| compound | method | remark | insulator density [g/cm³] | insulator ε_∞ |
|---|---|---|---|---|
| 4H-SiC/a-Er0.5Ga0.5O0.91N0.39 interface | r²SCAN | a learned potential made the glass | 7.300 | 4.298 |